GaZnON [Pca21] (absolute temperature 600 K) was studied in r2SCAN meta-GGA, where its frequency below which heat is carried (50%) equals 70 cm-1 and its frequency below which heat is carried (90%) equals 181 cm-1. Cd5TeS4 [R3m] (absolute temperature 300 K) was studied in r2SCAN+rVV10, where its frequency below which heat is carried (50%) equals 39 cm-1 and its frequency below which heat is carried (90%) equals 95 cm-1. AuIn3O6 [P-1] (at 300 K) was studied in r2SCAN meta-GGA, where its frequency below which heat is carried (50%) equals 57 cm-1 and its frequency below which heat is carried (90%) equals 171 cm-1. Within r2SCAN meta-GGA, tantalum rhodium antimonide (Ta4Rh5Sb5) [I-4] (absolute temperature 300 K) is found to have a frequency below which heat is carried (50%) of 45 cm-1 and a frequency below which heat is carried (90%) of 107 cm-1.